{"formula": "In2Al2As3P", "sg": "Amm2, no. 38", "xc": "PBEsol+D3(BJ)", "remark": "doubtful: it includes the strain energy of another functional's geometry", "energy relative to the Fmm2 ordering [meV atom⁻¹]": 3.097}